Simulation summary

Formula	Space group	Case	Theory	Remark	Mean density of states in a window of roughly ±0.4 eV centred on E<sub>F</sub> [states/eV per atom]
Co<sub>2</sub>CuAl<sub>3</sub>	P4/mmm	cadmium-for-copper substitution (Cd<sub>Cu</sub>), 1 in 4	HSE12s	doubtful: it relaxed to a cell whose proportions differ from the given one's by over 8%	0.234
Ta<sub>2</sub>RuCo<sub>5</sub>	Cmmm	palladium-for-ruthenium substitution (Pd<sub>Ru</sub>), 1 in 4	HSE12s	-	0.265
TiTaAl<sub>4</sub>	I-4m2	gallium-for-aluminum substitution (Ga<sub>Al</sub>) (next to 8 Al and 4 Ti), 1 in 16	HSE12s	-	0.390
Ca<sub>2</sub>LaAl<sub>9</sub>	C2/m	-	HSE06	-	0.366